When ordered Rb0.8K0.2H (space group R-3m) (under biaxial strain of -1% in the (0001) plane) is calculated with LDA, the cell volume per atom is 23.4 A^3/atom.
When F6PdRb2 (space group P-3m1) is calculated with SevenNet-l3i5 (machine-learned potential), the minimum optical phonon frequency ω_min at the Γ point (imaginary modes negative) is 48.21 1/cm.
We ran SCAN+rVV10 on BeSb2Sn (space group I-42d) and found that its cell volume per atom is 27.8 A^3/atom.
When Br4RaSr (space group R-3m) (under biaxial strain of +2% in the (0001) plane) is calculated with GGA-PBEsol, the low-frequency dielectric constant is 9.3.